Computed values

Na₁₀Sn₁₂Sr [I4̄3m], In(Sn) defect, site fraction 1/24 by DFT (PBEsol) (remark: doubtful) => substitution energy 0.78 eV
4Ha-Se₂Ta, Sr(Ta) defect (site 3 of 3), site fraction 1/16 by SevenNet-l3i5 (machine-learned potential) (remark: doubtful: it includes the strain energy of another functional's geometry) => substitution energy 1.00 eV
Ge₂NiPdPt₂ [P3m1], Cu(Pt) defect (next to 4 Ge, 3 Pd and 3 Pt), site fraction 1/12 by r2SCAN meta-GGA => substitution energy 1.17 eV
ordered In₀.₁₂₅Al₀.₈₇₅As₀.₈₇₅Sb₀.₁₂₅ [Cm], Sn(As) defect (site 1 of 7), site fraction 1/21 by DFT-LDA (remark: doubtful: it includes the strain energy of another functional's geometry) => substitution energy 2.19 eV